Simulation summary

| Crystal | Symmetry | Functional | B0 [GPa] |
|---|---|---|---|
| HfSnN2 | R-3m | r2SCAN+rVV10 | 163 |
| ScHS | I4_1md, No. 109 | r2SCAN | 112 |
| In6Cu3TlSiTe13 | P1, No. 1 | r2SCAN+rVV10 | 28 |
| Sc2BSe | P63/mmc | PBEsol | 103 |
| AlFeMn4K2O12 | C2/m, No. 12 | r2SCAN+U | 68 |
| Cd2ZnBeS4 | I-4 | r2SCAN+rVV10 | 75 |
| CoNb2B2 | P4/mbm, No. 127 | r2SCAN | 255 |
| Sn(C2H6)(HF)2F2·2H2O | P1, No. 1 | r2SCAN+rVV10 | 11 |
| ZnNi2Mn3 | C2/m, No. 12 | r2SCAN | 126 |
| Y3GeSe2 | Immm, No. 71 | r2SCAN | 76 |
| ZrPbTl3Te4I | P2_1/c, No. 14 | r2SCAN+rVV10 | 32 |
| SbOCl | P2_1/c, No. 14 | r2SCAN+rVV10 | 23 |
| Fe9Sn | P4/m | r2SCAN | 151 |
| InRh3Ca2 | P6_3/mmc, No. 194 | r2SCAN | 109 |
| Cs2TiSnW2O16As2 | P1, No. 1 | r2SCAN | 27 |
| Pt3P3S3Cl | Cc, No. 9 | r2SCAN | 43 |
| Sn4TeSe3 | Pm | r2SCAN+rVV10 | 29 |
| CdZnSbAs | P21/c | r2SCAN | 57 |
| PtOsRe8 | P2_1/m, No. 11 | r2SCAN | 382 |
| Pd5SbTe4 | R-3m | r2SCAN | 105 |
| CoGe | P6/mmm, No. 191 | r2SCAN | 178 |
| VF2 | Pa-3, No. 205 | r2SCAN | 121 |
| Ba2Mn3GaGeAs3 | P1 | r2SCAN | 48 |
| BaGe2Te3Se2 | Fd-3m, No. 227 | r2SCAN+rVV10 | 29 |